Simulation summary

We ran r2SCAN on Mg3TeO6 (Ia-3) and found that its rigidity modulus is 87 GPa and its Young's modulus is 218 GPa. We ran r2SCAN on HfNiCu2 (Pmmn) and found that its rigidity modulus is 51 GPa and its Young's modulus is 140 GPa.